Simulation summary

1. gaseous Rh(NH2)4F2: PW6B95-D3(BJ)//ωB97X-D3(BJ) (remark: spin-contaminated) energy of the quartet relative to the doublet 41.8 kJ/mol